Calculated properties

[DFT (PBEsol)] CaFe2Si2 (I4/mmm), -3% uniaxial deformation along [001], cell otherwise fixed: D(E) averaged from about 0.2 eV below to about 0.2 eV above EF = 0.895 states/eV per atom, spin polarization P close to the Fermi level = -29.85 %, maximum site-projected spin moment = 0.531 μB, E_MAE (easy axis > 0) = 0.000 meV/atom, K_MCA (> 0 for an easy axis) = 0.001 MJ/m³, μ_orb of the most magnetic element = 0.014 μB
[MACE-MPA-0 (machine-learned potential)] Ti5WNi4 (P4/mmm): bulk modulus = 144 GPa
[HSE06+D3] C8H8OSe2 (P-1): density = 2.160 g/cm³, mean nearest-neighbour distance = 1.226 Å, length of lattice vector a = 7.049 Å, unit-cell parameter b = 8.065 Å, c = 8.215 Å, mean distance between the Se site and its first-shell neighbors = 1.860 Å
[DFT-LDA] Ni3AgIn5 (I-4m2), on the lattice of Au3AgIn5: calculated energy gap = 0.00 eV
[MACE-MPA-0 (machine-learned potential)] Ru2WZn (Fm-3m): bulk modulus = 304 GPa
[DFT (PBEsol)] Ag4S6SeTeTl4 (P1): largest Se–ligand distance in the first coordination shell = 2.675 Å
[r2SCAN meta-GGA] manganese metal (Mn) (Pm-3n): density = 8.685 g/cm³, mean nearest-neighbour distance = 2.255 Å, length of lattice vector a = 4.380 Å, mean distance between the Mn site and its first-shell neighbors = 2.524 Å [expt.: Mn (complex cubic, I-43m): density 7300 kg/m³ (293 K)]
[r2SCAN meta-GGA] Lu5BiSe4 (Immm), on the lattice of Sc5BiSe4: Debye temperature ΘD from the average sound velocity = 246.1 K
[MACE-MPA-0 (machine-learned potential)] Cr3Ge (P6_3/mmc): formation enthalpy = 0.12 eV/atom
[DFT (PBEsol)] Al3NiPt2 (P-4m2): reflectivity at 589 nm = 64.65 %, n(589 nm) = 2.402, imaginary refractive index (589 nm) = 3.950, n(193 nm) = 1.015, imaginary refractive index (193 nm) = 1.821
[r2SCAN meta-GGA] SSe3Zn4 (Amm2): length of lattice vector a = 3.960 Å, unit-cell parameter b = 7.917 Å, c = 11.19 Å, density = 5.020 g/cm³, mean nearest-neighbour distance = 2.395 Å
[OFR2] Rh6Ta7 (R-3m): D(E) averaged from about 0.4 eV below to about 0.4 eV above EF = 0.851 states/eV per atom